First-principles data

OFR2 run on LaLuAl₂O₆ (#123) finished: effective mass of electrons = 0.50 mₑ